First-principles data

Crystal  Symmetry  Case  Method  Calculated bandgap energy [eV]
ScSi2  I41/amd  on the lattice of YSi2  HSE06  0.0